DFT results

Task: estimate the DFT-r2SCAN result for Pt₂Co₃NiCu₂Ru₈ (I4mm, No. 107) (remark: doubtful: the cell isn't fully relaxed).
Answer: formation energy 0.2 eV/atom

Q: What does DFT (LDA) give for NaAlSn2O6 (R3)?
A: The formation energy is -2.3 eV/atom.

Task: estimate the LAK result for SnGe₄Si (I4̄m2, No. 119) (remark: doubtful: it includes the strain energy of another functional's geometry).
Answer: formation energy 0.1 eV/atom

Q: What does DFT-HSE06 give for Zn₃SnSi₂O₉ (C2, No. 5)?
A: The formation energy is -2.0 eV/atom.

Q: What does DFT-PBEsol give for CaRhSb₂ (R3m, No. 160)?
A: The formation energy is -0.6 eV/atom.

Task: estimate the MACE-MPA-0 (machine-learned potential) result for MnCu₃Al₆ (P3m1, No. 156).
Answer: formation energy -0.2 eV/atom

Task: estimate the DFT-PBEsol result for Mn₃Sn (P6₃/mmc, No. 194).
Answer: formation energy 0.1 eV/atom

Task: estimate the DFT-PBEsol result for Zr₃Nb₃Pt₂ (R32, No. 155).
Answer: formation energy -0.5 eV/atom

Task: estimate the DFT (LDA) result for Y2NiGe (P21/m) (remark: doubtful: it includes the strain energy of another functional's geometry).
Answer: formation energy -0.7 eV/atom

Q: What does r2SCAN+SOC give for V₃WAl₂C₂ (P3m1, No. 156) (remark: doubtful: it includes the strain energy of another functional's geometry)?
A: The formation energy is -0.5 eV/atom.

Q: What does WC give for Tl₂ZnF₄ (I4/mmm, No. 139) (remark: doubtful: it includes the strain energy of another functional's geometry)?
A: The formation energy is -1.9 eV/atom.

Q: What does DFT-HSE06 give for orthorhombic antiperovskite Ba₃GeO?
A: The formation energy is -1.4 eV/atom.

Q: What does DFT-HSE06 give for cubic double perovskite Ba₂ScTaO₆?
A: The formation energy is -3.4 eV/atom.

Q: What does DFT-r2SCAN give for BeZnSi2As4 (C2)?
A: The formation energy is -0.3 eV/atom.

Q: What does rVV10 give for InGa₂Te₃ (Cm, No. 8)?
A: The formation energy is -0.3 eV/atom.

Task: estimate the DFT-r2SCAN result for ordered Na₀.₅Li₂.₅TeF (I4/mmm, No. 139).
Answer: formation energy -1.9 eV/atom

Q: What does DFT-HSE06 give for FeRh₂Al₈ (Immm, No. 71) (remark: not the ground state; doubtful: it includes the strain energy of another functional's geometry)?
A: The formation energy is -0.6 eV/atom.

Task: estimate the rev-vdW-DF2 result for HfSnPtS₂Se₄ (Cm, No. 8).
Answer: formation energy -0.7 eV/atom

Q: What does PET-MAD-S 1.6 (machine-learned potential) give for SiCN2 (Pmn21)?
A: The formation energy is -0.1 eV/atom.

Task: estimate the vdW-DF3-opt2 result for Mg₂ScCu (I4/mmm, No. 139) (remark: doubtful: it includes the strain energy of another functional's geometry).
Answer: formation energy -0.1 eV/atom

Q: What does MS-B86bl give for HgZnTe2 (I-42d) (remark: doubtful: it includes the strain energy of another functional's geometry)?
A: The formation energy is -0.3 eV/atom.

Q: What does DFT-PBEsol give for CdZnSe2 (R3m)?
A: The formation energy is -0.6 eV/atom.

Task: estimate the DFT-r2SCAN result for Pd₆Al (R3̄, No. 148).
Answer: formation energy -0.4 eV/atom

Q: What does DFT-PBEsol give for Cs₄Cu₃AgO₄ (Fmm2, No. 42)?
A: The formation energy is -0.9 eV/atom.